First-principles data

| Crystal | Space group | System | Functional | Result |
|---|---|---|---|---|
| wurtzite BAs | P6$_{3}$mc, No. 186 | - | r2SCAN meta-GGA | E$_{f}$ -0.1 eV per atom |
| Zr$_{2}$Te | Pnma, No. 62 | - | r2SCAN meta-GGA | bulk modulus 111 GPa |
| MgCu2-type Pd$_{2}$Ba | - | (100) facet | r2SCAN meta-GGA | WF 2.7 eV |
| Fe$_{5}$SiB$_{2}$ | I4/mcm, No. 140 | (111) facet | r2SCAN meta-GGA | specific surface energy 2.5 J m⁻² |